Formula & Space group & Theory & Result \\
\hline
Ga$_5$Ba$_5$As & P-6m2 & r2SCAN & EFG V$_{zz}$ (As) -3.04 ×10²¹ V/m²; asymmetry parameter η of the As EFG tensor 0.00; absolute value of eQV_zz/h at the arsenic nucleus 22.9 MHz; frequency of the uppermost As NQR line 11.4 MHz \\
Sr2SnTe3 & Immm & r2SCAN+rVV10 & E$_{form}$ -1.42 eV atom⁻¹ \\